[r2SCAN+U+rVV10 shifted to the HSE06 gap] Ba2VCl6 (P21/c): long-wavelength index of refraction = 1.78, electronic part of the relative permittivity (εel) = 3.18, refractive index n (λ = 589 nm) = 1.81, optical birefringence (λ → ∞) = 0.022, birefringence at a wavelength of 589 nm = 0.023, V-number = 44
[r2SCAN shifted to the HSE06 gap] PbPaVO5 (C2/c, No. 15): long-wavelength index of refraction = 2.19, electronic part of the relative permittivity (εel) = 4.77, refractive index n (λ = 589 nm) = 2.37, optical birefringence (λ → ∞) = 0.118, birefringence at a wavelength of 589 nm = 0.174, direct optical absorption onset E_onset at 1 μm⁻¹ = 2.30 eV
[r2SCAN shifted to the HSE06 gap] Ag2RuF6 (C2/m, No. 12): long-wavelength index of refraction = 1.82, electronic part of the relative permittivity (εel) = 3.31, refractive index n (λ = 589 nm) = 1.89, optical birefringence (λ → ∞) = 0.043, birefringence at a wavelength of 589 nm = 0.053, direct optical absorption onset E_onset at 1 μm⁻¹ = 2.50 eV
[r2SCAN+rVV10 shifted to the HSE06 gap] C16H10N4O5 (C2/c, No. 15): long-wavelength index of refraction = 1.92, electronic part of the relative permittivity (εel) = 3.69, refractive index n (λ = 589 nm) = 2.01, optical birefringence (λ → ∞) = 0.486, birefringence at a wavelength of 589 nm = 0.570, V-number = 13
[r2SCAN+rVV10 shifted to the HSE06 gap] Ca2AlO3Br (P4/nmm, No. 129): long-wavelength index of refraction = 1.83, electronic part of the relative permittivity (εel) = 3.35, refractive index n (λ = 589 nm) = 1.85, optical birefringence (λ → ∞) = 0.020, birefringence at a wavelength of 589 nm = 0.022, V-number = 48
[r2SCAN shifted to the HSE06 gap] CoGeS (P21, No. 4): long-wavelength index of refraction = 4.57, electronic part of the relative permittivity (εel) = 20.9, refractive index n (λ = 589 nm) = 4.65, optical birefringence (λ → ∞) = 0.220, birefringence at a wavelength of 589 nm = 0.537, direct optical absorption onset E_onset at 1 μm⁻¹ = 1.04 eV
[r2SCAN+rVV10 shifted to the HSE06 gap] Li2SnBr4 (C2/m, No. 12): long-wavelength index of refraction = 2.07, electronic part of the relative permittivity (εel) = 4.29, refractive index n (λ = 589 nm) = 2.18, optical birefringence (λ → ∞) = 0.092, birefringence at a wavelength of 589 nm = 0.111, V-number = 13
[r2SCAN shifted to the HSE06 gap] CuMg2(PO4)2 (P-1, No. 2): long-wavelength index of refraction = 1.65, electronic part of the relative permittivity (εel) = 2.71, refractive index n (λ = 589 nm) = 1.66, optical birefringence (λ → ∞) = 0.101, birefringence at a wavelength of 589 nm = 0.116, V-number = 49
[r2SCAN+rVV10 shifted to the HSE06 gap] Rb2LiAlSb2 (Ibam, No. 72): long-wavelength index of refraction = 2.70, electronic part of the relative permittivity (εel) = 7.29, refractive index n (λ = 589 nm) = 3.35, optical birefringence (λ → ∞) = 0.192, birefringence at a wavelength of 589 nm = 0.423, direct optical absorption onset E_onset at 1 μm⁻¹ = 2.11 eV
[r2SCAN+rVV10 shifted to the HSE06 gap] CsCu2Br3 (Cmcm, No. 63): long-wavelength index of refraction = 1.91, electronic part of the relative permittivity (εel) = 3.64, refractive index n (λ = 589 nm) = 1.96, optical birefringence (λ → ∞) = 0.014, birefringence at a wavelength of 589 nm = 0.011, V-number = 25
[r2SCAN shifted to the HSE06 gap] K2NaPaO4 (P2/m): long-wavelength index of refraction = 1.75, electronic part of the relative permittivity (εel) = 3.05, refractive index n (λ = 589 nm) = 1.77, optical birefringence (λ → ∞) = 0.122, birefringence at a wavelength of 589 nm = 0.129, V-number = 45
[r2SCAN shifted to the HSE06 gap] Sr2GeO4 (Ama2, No. 40): long-wavelength index of refraction = 1.76, electronic part of the relative permittivity (εel) = 3.08, refractive index n (λ = 589 nm) = 1.78, optical birefringence (λ → ∞) = 0.032, birefringence at a wavelength of 589 nm = 0.032, V-number = 47
[r2SCAN+rVV10 shifted to the HSE06 gap] NaTlCaCl6 (P-31c): long-wavelength index of refraction = 1.80, electronic part of the relative permittivity (εel) = 3.23, refractive index n (λ = 589 nm) = 1.85, optical birefringence (λ → ∞) = 0.020, birefringence at a wavelength of 589 nm = 0.021, V-number = 21
[r2SCAN shifted to the HSE06 gap] NaClF4 (I-4m2, No. 119): long-wavelength index of refraction = 1.62, electronic part of the relative permittivity (εel) = 2.63, refractive index n (λ = 589 nm) = 1.65, optical birefringence (λ → ∞) = 0.451, birefringence at a wavelength of 589 nm = 0.487, V-number = 30
[r2SCAN shifted to the HSE06 gap] Tb3FeAlS7 (P63, No. 173): long-wavelength index of refraction = 2.40, electronic part of the relative permittivity (εel) = 5.74, refractive index n (λ = 589 nm) = 2.49, optical birefringence (λ → ∞) = 0.039, birefringence at a wavelength of 589 nm = 0.058, direct optical absorption onset E_onset at 1 μm⁻¹ = 2.85 eV
[r2SCAN+rVV10 shifted to the HSE06 gap] Ag2CdSBr2 (Cmc21): long-wavelength index of refraction = 2.21, electronic part of the relative permittivity (εel) = 4.90, refractive index n (λ = 589 nm) = 2.35, optical birefringence (λ → ∞) = 0.106, birefringence at a wavelength of 589 nm = 0.142, direct optical absorption onset E_onset at 1 μm⁻¹ = 2.48 eV